{"compound": "orthorhombic TiSi", "space_group": "Pnma", "system": "vacancy-assisted Ag migration, replacing silicon, paired with a silicon vacancy, with b < c < a", "method": "r²SCAN", "remark": "this method missed its lab check; an upper bound", "diffusion activation energy at constant vacancy concentration [eV]": 3.01}
{"compound": "cubic HfN", "space_group": "Fm3̄m", "system": "vacancy-assisted Os migration, Hf-site substitutional–vacancy pair, vacancy also on the Hf site", "method": "optB86b-vdW on r2SCAN geometries", "remark": "the same calculation in r2SCAN missed its lab check", "diffusion activation energy at constant vacancy concentration [eV]": 2.60}
{"compound": "hexagonal MoP", "space_group": "P6̄m2", "system": "vacancy-assisted Mg migration, Mo-site substitutional–vacancy pair, vacancy also on the Mo site", "method": "r²SCAN", "remark": "this method missed its lab check; a structure wasn't relaxed in its final electronic state; a saddle isn't fully relaxed", "diffusion activation energy at constant vacancy concentration [eV]": 3.72}
{"compound": "Ta2C", "space_group": "P-3m1", "system": "Sn migration by the vacancy mechanism, on Ta's site, paired with a vacancy of Ta", "method": "optB86b-vdW on r2SCAN geometries", "remark": "the same calculation in r2SCAN missed its lab check", "diffusion activation energy at constant vacancy concentration [eV]": 2.91}
{"compound": "orthorhombic RhSi", "space_group": "Pnma", "system": "vacancy-assisted Co migration, replacing rhodium, paired with a rhodium vacancy, b the shortest and c the longest axis", "method": "PBEsol on r2SCAN geometries", "remark": "the same calculation in r2SCAN missed its lab check; an upper bound", "diffusion activation energy at constant vacancy concentration [eV]": 2.94}
{"compound": "Pd2Si", "space_group": "P-62m", "system": "Ca migration by the vacancy mechanism, on Pd's site, paired with a vacancy of Pd", "method": "r²SCAN", "remark": "this method missed its lab check", "diffusion activation energy at constant vacancy concentration [eV]": 0.78}
{"compound": "orthorhombic MoN", "space_group": "Pnma", "system": "vacancy-assisted Hf migration, replacing molybdenum, paired with a molybdenum vacancy, with b < c < a", "method": "PBEsol on r2SCAN geometries", "remark": "the same calculation in r2SCAN missed its lab check; the perfect host can distort, which makes this less sure; a structure wasn't relaxed in its final electronic state", "diffusion activation energy at constant vacancy concentration [eV]": 2.92}
{"compound": "TiB2", "space_group": "P6/mmm", "system": "Hf migration by the vacancy mechanism, on Ti's site, paired with a vacancy of Ti", "method": "r²SCAN", "remark": "this method missed its lab check; may not be converged with the cell's size", "diffusion activation energy at constant vacancy concentration [eV]": 6.61}
{"compound": "hexagonal AlTa₂C", "space_group": "P6₃/mmc", "system": "vacancy-assisted Be migration, Al-site substitutional–vacancy pair, vacancy also on the Al site", "method": "PBEsol on r2SCAN geometries", "remark": "the same calculation in r2SCAN missed its lab check", "diffusion activation energy at constant vacancy concentration [eV]": 0.76}
{"compound": "Nb4N3", "space_group": "I4/mmm", "system": "Os migration by the vacancy mechanism, on Nb's site, paired with a vacancy of Nb", "method": "optB86b-vdW on r2SCAN geometries", "remark": "the same calculation in r2SCAN missed its lab check", "diffusion activation energy at constant vacancy concentration [eV]": 2.97}
{"compound": "Al3Sc", "space_group": "Pm-3m", "system": "Ca migration by the vacancy mechanism, on Al's site, paired with a vacancy of Al", "method": "optB86b-vdW on r2SCAN geometries", "remark": "the same calculation in r2SCAN missed its lab check", "diffusion activation energy at constant vacancy concentration [eV]": 0.86}
{"compound": "cubic AlMo₃", "space_group": "Pm3̄n", "system": "vacancy-assisted Ag migration, Mo-site substitutional–vacancy pair, vacancy also on the Mo site", "method": "r²SCAN", "remark": "this method missed its lab check; an upper bound", "diffusion activation energy at constant vacancy concentration [eV]": 2.36}
{"compound": "tetragonal IrO₂", "space_group": "P4₂/mnm", "system": "vacancy-assisted Sc migration, Ir-site substitutional–vacancy pair, vacancy also on the Ir site", "method": "PBEsol on r2SCAN geometries", "remark": "the same calculation in r2SCAN missed its lab check", "diffusion activation energy at constant vacancy concentration [eV]": 4.59}
{"compound": "hexagonal ZrB₂", "space_group": "P6/mmm", "system": "vacancy-assisted Mg migration, Zr-site substitutional–vacancy pair, vacancy also on the Zr site", "method": "PBEsol on r2SCAN geometries", "remark": "the same calculation in r2SCAN missed its lab check; may not be converged with the cell's size", "diffusion activation energy at constant vacancy concentration [eV]": 5.67}
{"compound": "trigonal W₂C", "space_group": "P3̄1m", "system": "vacancy-assisted Ta migration, W-site substitutional–vacancy pair, vacancy also on the W site", "method": "PBEsol on r2SCAN geometries", "remark": "the same calculation in r2SCAN missed its lab check", "diffusion activation energy at constant vacancy concentration [eV]": 3.09}
{"compound": "cubic ZrC", "space_group": "Fm3̄m", "system": "vacancy-assisted Os migration, Zr-site substitutional–vacancy pair, vacancy also on the Zr site", "method": "RPBE on r2SCAN geometries", "remark": "the same calculation in r2SCAN missed its lab check; a lower path may be missing", "diffusion activation energy at constant vacancy concentration [eV]": 2.94}
{"compound": "tetragonal Ti₂CN", "space_group": "I4₁/amd", "system": "vacancy-assisted Zr migration, ordered-alloy cell, substitutional defect at Ti as a complex with a Ti monovacancy", "method": "PBEsol on r2SCAN geometries", "remark": "the same calculation in r2SCAN missed its lab check", "diffusion activation energy at constant vacancy concentration [eV]": 4.65}
{"compound": "cubic AlOs", "space_group": "Pm3̄m", "system": "vacancy-assisted Au migration, Al-site substitutional–vacancy pair, vacancy also on the Al site", "method": "RPBE on r2SCAN geometries", "remark": "the same calculation in r2SCAN missed its lab check; a lower, disordered structure isn't counted; an upper bound", "diffusion activation energy at constant vacancy concentration [eV]": 3.23}
{"compound": "tetragonal MoSi₂", "space_group": "I4/mmm", "system": "vacancy-assisted vanadium migration, Mo-site substitutional–vacancy pair, vacancy also on the Mo site", "method": "RPBE on r2SCAN geometries", "remark": "the same calculation in r2SCAN missed its lab check; may not be converged with the cell's size; an upper bound", "diffusion activation energy at constant vacancy concentration [eV]": 5.81}
{"compound": "tetragonal Al₃Nb", "space_group": "I4/mmm", "system": "vacancy-assisted Ru migration, from substitutional Ru on the Al sublattice plus an Al vacancy, the most stable pair having Ru on an Nb site", "method": "optB86b-vdW on r2SCAN geometries", "remark": "the same calculation in r2SCAN missed its lab check", "diffusion activation energy at constant vacancy concentration [eV]": 1.10}
{"compound": "Ta2N", "space_group": "P-31m", "system": "Ga migration by the vacancy mechanism, on Ta's site, paired with a vacancy of Ta", "method": "RPBE on r2SCAN geometries", "remark": "the same calculation in r2SCAN missed its lab check", "diffusion activation energy at constant vacancy concentration [eV]": 3.03}
{"compound": "cubic AlRh", "space_group": "Pm3̄m", "system": "vacancy-assisted K migration, Rh-site substitutional–vacancy pair, vacancy also on the Rh site", "method": "RPBE on r2SCAN geometries", "remark": "the same calculation in r2SCAN missed its lab check; may not be converged with the cell's size; an upper bound", "diffusion activation energy at constant vacancy concentration [eV]": 2.72}
{"compound": "Ni2Al3", "space_group": "P-3m1", "system": "In migration by the vacancy mechanism, on Al's site, paired with a vacancy of Al", "method": "PBEsol on r2SCAN geometries", "remark": "the same calculation in r2SCAN missed its lab check; an upper bound", "diffusion activation energy at constant vacancy concentration [eV]": 0.54}
{"compound": "hexagonal HfB₂", "space_group": "P6/mmm", "system": "vacancy-assisted Zr migration, Hf-site substitutional–vacancy pair, vacancy also on the Hf site", "method": "optB86b-vdW on r2SCAN geometries", "remark": "the same calculation in r2SCAN missed its lab check; may not be converged with the cell's size", "diffusion activation energy at constant vacancy concentration [eV]": 6.53}